Computed values

1. cubic calcium fluoride, hydrogen interstitial, charge +1, atom: Ca with 8 F at 2.21 to 2.54 Å and 1 H at 2.26 Å, 2.3 Å from the defect: r2SCAN ΔSCF (remark: such values missed their lab check, which had only other elements) core-level Ca 2p binding-energy shift (relative to the perfect crystal) 0.67 eV, initial-state part of the Ca 2p shift (relative to the perfect crystal) 0.74 eV, final-state (screening) part of the Ca 2p shift (relative to the perfect crystal) -0.07 eV